Computed values

BaScAl (P4/nmm) was studied in HSE06, where its elastic constant C33 equals 42.73 GPa, its elastic constant C44 equals 14.66 GPa, its Poisson's ratio (Hill average) equals 0.242, its longitudinal speed of sound in a polycrystal equals 4.046 km/s, its transverse speed of sound in a polycrystal equals 2.361 km/s and its elastic Debye temperature equals 242.2 K.
Within PBEsol, RbAuS2O8 (P-1) is found to have a mean electronic relative permittivity of 3.178 and a long-wavelength refractive index (mean over directions) of 1.783.
Within PBEsol, ordered Ga0.6Al0.4P0.4Sb0.6 (R3m) (+1% biaxial strain in (0001), no Poisson relaxation) is found to have an energy relative to the unstrained cell of 2.396 meV/atom and a mean in-plane stress, positive in tension of 1.496 GPa.
Experimentally, SbPO4 (P21/m) has a density of 4.45 g/cm³ (X-ray density). SbPO4 (Cmcm) was studied in r2SCAN, where its density equals 4.323 g/cm³, its mean distance to the nearest neighbour equals 1.641 Å, its lattice constant a equals 6.841 Å, its lattice constant b equals 6.598 Å, its lattice constant c equals 7.377 Å and its mean distance from the Sb site to its 8 nearest neighbours equals 2.474 Å.
Within rSCAN, Mg4ZnS3Se2 (R3m) (+1% biaxial strain in the (0001) plane) is found to have a calculated smallest direct gap of 2.722 eV.
Within HSE06, Al2NP (R3m) is found to have a calculated smallest direct gap of 0.374 eV, a shear modulus (Hill average) of 65.58 GPa, a Young's modulus (Hill average) of 167.2 GPa, an elastic constant C11 of 211.9 GPa, an elastic constant C12 of 67.92 GPa and an elastic constant C13 of 65.55 GPa.
Within EAM (force field), CuAuTa (P-6m2) (remark: without LO-TO splitting) is found to have a highest zone-center phonon of 172 cm⁻¹.
Within r2SCAN, GaAlAsSb (R3m) is found to have a formation energy of -0.36 eV per atom.